Calculated properties

Compound  Symmetry  Functional  Result
monoclinic Hg2CaRb2Se4  C2/m, #12  r2SCAN+rVV10  Hg–Se nearest-neighbor distance 2.58 Å; Ca–Se nearest-neighbor distance 2.96 Å; Rb–Se nearest-neighbor distance 3.53 Å
tetragonal BiCa2H  P4/nmm, #129  DFT-r2SCAN  Ca–H nearest-neighbor distance 2.30 Å; Bi–H nearest-neighbor distance 3.19 Å
rhombohedral Cu2CaSr  R3m, #160  r2SCAN+rVV10  smallest copper–copper separation d_min 2.43 Å; Ca–Cu nearest-neighbor distance 3.01 Å; Sr–Cu nearest-neighbor distance 3.18 Å
tetragonal MoCu2Se4  I-42m, #121  r2SCAN+rVV10  Mo–Se nearest-neighbor distance 2.36 Å; Cu–Se nearest-neighbor distance 2.40 Å
NiPt2Zn  P4/mmm  DFT-r2SCAN  Ni–Pt nearest-neighbor distance 2.64 Å; Pt–Zn nearest-neighbor distance 2.64 Å
orthorhombic Pt8Ca2Si  Amm2, #38  DFT-r2SCAN  Pt–Si nearest-neighbor distance 2.23 Å; smallest platinum–platinum separation d_min 2.64 Å; Ca–Pt nearest-neighbor distance 3.03 Å
trigonal NaKSO4  P-3m1, #164  DFT-r2SCAN  S–O nearest-neighbor distance 1.46 Å; Na–O nearest-neighbor distance 2.36 Å; K–O nearest-neighbor distance 2.51 Å
cubic Ti3ON3  I-43m, #217  DFT-r2SCAN  Ti–O nearest-neighbor distance 1.93 Å; Ti–N nearest-neighbor distance 2.04 Å